α-AlF3(01-12) with one added AlF3 unit, reaction Al* + 3 F* + 2 PEt3(g) → AlF3(PEt3)2(g) at the added Al atom (originally bonded to 5 F), 1.92 nm² cell by rev-vdW-DF2//r²SCAN+rVV10 (remark: not checked against measurements) → overall ΔE per removed atom 0.67 eV
In-Ga-Zn oxide (amorphous, 2:1:2 metal atomic ratio), O atom (of a hydroxyl; neighbours Zn at 2.13 Å (which has 5 O), In at 2.21 Å (6 O), Zn at 2.21 Å (5 O); H at 0.965 Å; 0.96 Å from the defect) at interstitial H (charge -1; as a hydroxyl; nearest metals In at 2.7 Å, Zn at 2.7 Å, Zn at 2.7 Å, Ga at 2.9 Å and Zn at 3.0 Å) by HSE06 on r²SCAN geometries (remark: such values missed their lab check; a learned potential made the glass; metals trap two of the electrons, and in HSE06 such forms are almost never as stable as charge +1; includes a lasting rearrangement of the glass) → nuclear quadrupole coupling constant C_Q of ¹⁷O -7.17 MHz, asymmetry parameter η of the electric field gradient tensor 0.68
GaSb (F-43m) with Sn on 6.25% of the Ga sites (1.1×10²¹ cm⁻³), periodic array of neutral dopants, at the undoped r2SCAN+rVV10 lattice, no spin-orbit coupling by TASK on r²SCAN geometries (remark: not checked against measurements) → E_V(doped) − E_V(undoped) with the host cores aligned -0.059 eV, spectral weight retained by the valence band edge 99 %, Sn share of the VB edge 1.5 %, E_C(doped) − E_C(undoped) with the host cores aligned -0.110 eV, unfolded spectral weight of the conduction band minimum 94 %, proportion of the CBM wavefunction residing on Sn 5.3 %
atomic N adsorbed on amorphous Si2N2O with 1.7 NH2, 3.4 OH and 3.4 NH per nm², coverage 0.85 per nm² by rev-vdW-DF2//r²SCAN+rVV10 (remark: not checked against measurements; one small patch, and a learned potential made the glass; the surface is metastable, as it has a lower form; a bond of the surface opens) → binding energy to the surface (negative if bound) -3.01 eV, E_ads (vs. ½ N2) 2.14 eV